crystal & space group & functional & result \\
\hline
Ag2CdSiS4 & Pmn21 & r²SCAN & ω$_{max}$ 543 cm-1; highest LO phonon frequency at Γ 542 cm-1; mean vibrational frequency 206 cm-1; Debye temp. (from avg. phonon frequency) 395 K; widest phononic band gap 89 cm-1; E$_{ZPE}$ 38.3 meV atom⁻¹ \\
beta-CdP$_{2}$ & #96 & r2SCAN + SOC & a-axis Seebeck coefficient α$_{a}$ (undoped, T = 900 K) -490 μV/K \\